Calculated properties

| compound | symmetry | theory | computed band gap [eV] |
|---|---|---|---|
| ErCsS2 | R-3m, no. 166 | mBEEF | 0.00 |